Simulation summary

| Crystal | Space group | Case | Functional | Remark | Result |
|---|---|---|---|---|---|
| SiOCH model surface of methylated a-SiO2 (2.8 Si-CH3/nm², 1.4 OH/nm²) | - | reaction O-H* + Ru(EtCp)2 → O-Ru(EtCp)* + EtCpH (Ru(EtCp)2 = bis(ethylcyclopentadienyl)ruthenium) at a full inhibitor layer of (diethylamino)trimethylsilane (bound by SiMe3(NEt2) + H* → SiC3H9* + C4H11N; 0.7 per nm²), 1.45 nm² supercell, gas pressure 10 Pa | transition-state theory on rev-vdW-DF2//r2SCAN+rVV10 | not checked against measurements; one patch of a glass that a learned potential made; the slab may have a lower form; with estimated vibrations | log10 of the net rate per site in s⁻¹ at 150 °C, ignoring competing reactions -23.9; log10 of the net rate per site in s⁻¹ at 250 °C, ignoring competing reactions -18.7; log10 of the net rate per site in s⁻¹ at 350 °C, ignoring competing reactions -15.6 |
| free-standing α-Al2O3(0001) slab (corundum, R-3c) with 8 cation layers | - | indexed with a = 4.8 Å, b = 4.8 Å, c = 13.0 Å, 1 × (3 O → 2 N) per face per 20 Å² cell | r2SCAN+rVV10 | not checked against measurements; it may have no barrier to the lower form; only metastable | average bond length in cation layer 7 from the surface with the higher vacuum level 1.893 Å; average bond length in cation layer 8 from the surface with the higher vacuum level 1.820 Å |
| InGaZnO4 (amorphous, initially clean) + 15.5 H(ads) per nm² | - | surface unit cell of 1.16 nm² | r2SCAN+rVV10 | a rebuilt layer, which a real surface needn't reach; electrons probably enter the slab's conduction band, so it's sensitive to the cell and method; one patch of a glass that a learned potential made | mean net atomic charge (Bader) before modification, surface Zn that gains 1 added H neighbours 1.28 e; mean net atomic charge (Bader) after modification, surface Zn with 1 added H neighbours 1.19 e; d_bb(Zn–O), mean over intact back bonds, before modification, surface Zn bonded to 1 added H 1.900 Å; mean Zn–O back-bond length after modification, intact back bonds of surface Zn bonded to 1 added H 1.989 Å |
| GaN | - | scandium–vacancy defect pair (Sc_{Ga}–Vac_{Ga}), net spin moment: 2 μB for charge +1, 3 μB for charge 0 | HISS | may be a broken-symmetry spin state; the spin is unsure; the pair isn't bound at some charges; such barriers missed their lab check, and real ones can be far lower | classical h⁺ capture barrier (CCD curve crossing, q_initial = 0) 0.07 eV; E_b (Marcus), hole capture, q = 0 0.08 eV |
| cleavage of the Si–Br bond in SiH2(SiH3)–Br (a cluster model of halogen-etched silicon) by HF in aqueous solution | - | 3 added explicit waters, c(etchant) = 1 mol/L, along the associative path | LC-ωPBE-D3(BJ)/SMD//B3LYP-D4 | this method missed its lab check; the change with temperature is unreliable; rough, as its top isn't a saddle | log10 of the Eyring rate constant per bond (s⁻¹) at 80 °C and 1 M etchant 6.3 |
| adsorbate-free Cu(111) | - | surface Cu atom (bonded to 9 Cu, and to Ru of the adsorbate; 0.1 Å above the adsorbate-free surface's top heavy atom; one of 3 alike) beside the adsorbed product of the step RuCp2 → Ru(C5H5)* + C5H5*, at a coverage of 1.14/nm² | r2SCAN+rVV10 | the product may have lower forms | Cu-Cu bond length (min) 2.47 Å; upper end of the Cu–Cu bond-length range 2.59 Å; bond length between surface Cu and adsorbate Ru 2.61 Å |
| hydroxylated m-HfO2(-111) surface (OH coverage: 2.3 nm⁻² terminal, 2.3 nm⁻² bridging) | - | band of the skeletal bend at Mo bonded to five C and O (mixed with the skeletal bend at C bonded to Mo and O; skeletal bend at O bonded to C and Hf; the 2nd highest in wavenumber of 3 such; 2 modes per cell) at the reacting site after the step Mo(CO)6 → Mo(CO)5* + CO, 1.3 nm² supercell | GGA-PBEsol | not checked against measurements; the product may have lower forms | integrated IR absorption intensity per cell, polarised along the surface normal 15 km/mol |
| polar orthorhombic (Pca21) ZrO2 with Fe on 6.25% of the cation sites and compensating vacancies on 1.56% of the O sites | - | stress-free, one quasi-random Zr30Fe2O63 cell, single domain, axis 1 the long one and 3 along the polarization as counted from fluorite | r2SCAN+rVV10 | not checked against measurements | e33 -1.31 C/m²; e31 -1.40 C/m²; e32 -1.84 C/m²; e15 -0.18 C/m²; e24 0.83 C/m² |
| the reaction cyclo[C(CH(CH3)2)CHCH2C(CH3)CHCH]* → cymene* + H* on Ru(0001) | - | cymene: p-cymene | RPBE//rev-vdW-DF2 | - | activation energy from the adsorbed reactant 0.47 eV |
| elementary step Al(CH3)F2* → AlF2* + CH3* on Al-terminated γ-phase TiAl(110) | - | - | r2SCAN+rVV10//rev-vdW-DF2 | this method puts whole depositions too far uphill; the slab's lower magnetic state isn't used | ΔE of reaction with adsorbates at infinite separation 0.69 eV |
| bond scission of adsorbed SiH3N(CH3)2 that gives SiH2N(CH3)2* and H* on molybdenum (111) | - | - | harmonic transition-state theory on optB88-vdW//rev-vdW-DF2 | the same calculation in rev-vdW-DF2 missed its lab check on barriers; it probably has a faster way to split | log10 of the forward rate coefficient in s⁻¹ at 200 °C 12.9; log10 of the forward rate coefficient in s⁻¹ at 300 °C 12.9; log10 of the forward rate coefficient in s⁻¹ at 400 °C 12.9; log10 of the reverse reaction rate per site in s⁻¹ at unit coverages and 300 °C 1.0; log10 of the reaction probability per incident gas molecule at 300 °C 0.0 |
| Si3N4 | - | Si knock-on, beta-Si3N4 lattice, 182-atom simulation box at 0 K, recoil from a site 4-fold coordinated by N, roughly 3° off [11-20], 25° off head-on with a bonded neighbor, N atom 1.6 Å along and 0.7 Å off the launch line | r2SCAN molecular dynamics | not checked against measurements; from the kinematics of one head-on collision with a free atom | kinematic threshold energy E_th of incident H ions for any lasting lattice damage 280 eV; kinematic threshold energy E_th of incident He ions for any lasting lattice damage 85.6 eV; kinematic threshold energy E_th of incident B ions for any lasting lattice damage 46.6 eV; kinematic threshold energy E_th of incident F ions for any lasting lattice damage 38.8 eV; kinematic threshold energy E_th of incident Ar ions for any lasting lattice damage 38.6 eV; kinematic threshold energy E_th of incident As ions for any lasting lattice damage 47.1 eV |
| TaN | P-6m2 | helium in an interstitial position (He_{i}), most favorable site, He coordination: 3 N + 6 Ta, reference state: He(g) | RPBE on rescaled r2SCAN geometries | not checked against measurements | E_sol (no ZPE) 5.15 eV; ΔE_sol (with r2SCAN ZPE correction) 5.32 eV |
| amorphous In-Ga-Zn oxide (In:Ga:Zn = 1:4:1) | - | Ga atom (bonded to 5 O at 1.88 to 2.06 Å), defect-free, quenched sample 1 | r²SCAN | such values missed their lab check; a learned potential made the glass | C_Q(⁷¹Ga) 26.5 MHz; quadrupolar asymmetry parameter η_Q 0.17 |
| amorphous In2O3 | - | In atom (bonded to 5 O and 1 H; to 5 O without the defect; 2.21 Å from the defect) at an O vacancy holding one H (charge +1; as H on metal; the missing O was bonded to 4 In; nearest metals In at 2.0 Å, In at 2.5 Å, In at 2.6 Å, In at 3.0 Å and In at 3.7 Å) | HSE06 on r2SCAN geometries | such values missed their lab check, which had only other elements; a learned potential made the glass | ¹¹⁵In NMR quadrupolar coupling parameter C_Q 334 MHz |
| solid Fe(C7H16N3)2(tmeda) (C7H16N3 has SMILES CC(C)[N-]N=NC(C)(C)C) | - | molecular crystal in the C2/c structure, primitive cell of 2 formula units | rev-vdW-DF2 | - | average length of the Fe–N bonds 2.180 Å; minimum intermolecular C–H distance 2.75 Å; minimum intermolecular H–H distance 2.21 Å; minimum intermolecular C–C distance 3.70 Å |